DFT results

magnesium silicon phosphide (R-3m, rhombohedral) by GGA-PBE => formation energy from the elements -0.19 eV per atom
Sr2InVS6 (Pmm2) by GGA-PBE (remark: doubtful: it includes the strain energy of another functional's geometry) => formation energy from the elements -1.16 eV per atom
CaPbHf2O6 (P4mm, tetragonal) by SevenNet-l3i5 (machine-learned potential) => formation energy from the elements -2.93 eV per atom
ordered Hf0.5Ti0.5C (Pmmn, orthorhombic) by SCAN (remark: doubtful: it includes the strain energy of another functional's geometry) => formation energy from the elements -1.03 eV per atom
BiSb3Te6, isolated sheet by PET-OMAD-S (machine-learned potential) => formation energy from the elements -0.12 eV per atom
ordered W0.5Mo0.5O3 (P4/mmm, tetragonal) by revPBE => formation energy from the elements -1.96 eV per atom
ordered InP0.25Sb0.75 (P-4m2, tetragonal) by SevenNet-l3i5 (machine-learned potential) => formation energy from the elements -0.13 eV per atom
Sn3S4Se2 (P-3m1, trigonal) by PET-OMat-S (machine-learned potential) (remark: doubtful: it includes the strain energy of another functional's geometry) => formation energy from the elements -0.34 eV per atom
TlGeI3 (P21/m, monoclinic) by SCAN (remark: doubtful: it includes the strain energy of another functional's geometry) => formation energy from the elements -0.58 eV per atom
YCrAsS (P4/nmm, tetragonal) by PET-OMat-S (machine-learned potential) (remark: doubtful: it relaxed to a cell whose proportions differ from the given one's by over 8%) => formation energy from the elements -0.90 eV per atom
Mn2CuSSe2 (P3m1, trigonal) by LDA (remark: doubtful: it includes the strain energy of another functional's geometry) => formation energy from the elements -0.16 eV per atom
LaRu4P12 (Im-3) by GGA-PBE => formation energy from the elements -0.71 eV per atom
Cs2AgBiBr6 (P4/mmm) by GGA-PBE (remark: doubtful: it includes the strain energy of another functional's geometry) => formation energy from the elements -1.17 eV per atom
SnSi5C4Ge2 (R3, rhombohedral) by r²SCAN => formation energy from the elements 0.24 eV per atom
MgZn3O4 (P3m1) by PBEsol+D3 (remark: doubtful: it includes the strain energy of another functional's geometry) => formation energy from the elements -1.78 eV per atom
HfZrSi2O8 (Pm, monoclinic) by SevenNet-l3i5 (machine-learned potential) => formation energy from the elements -3.01 eV per atom
L12 AgPt3 (Pm-3m) by AM05 => formation energy from the elements 0.03 eV per atom
NiCuAl2 (R3m) by GGA-PBE => formation energy from the elements -0.12 eV per atom
B2NSb (R3m) by GGA-PBEsol => formation energy from the elements 0.69 eV per atom
rock-salt ZnO (Fm-3m) by RPBE => formation energy from the elements -1.16 eV per atom; vs experiment: ZnO (zincite, P63mc): formation enthalpy = -348.3 kJ/mol (298 K)
NbW3Si8 (Cmmm, orthorhombic) by TPSS (remark: doubtful: it includes the strain energy of another functional's geometry) => formation energy from the elements -0.44 eV per atom
wurtzite-stannite Cu2ZnGeS4 (Pmn21) by PET-OMat-S (machine-learned potential) => formation energy from the elements -0.46 eV per atom
Li2HOCl (Pnma, orthorhombic) by r²SCAN (remark: doubtful: it includes the strain energy of another functional's geometry) => formation energy from the elements -1.79 eV per atom
PbZnSeTe (R3m, rhombohedral) by GGA-PBEsol => formation energy from the elements -0.32 eV per atom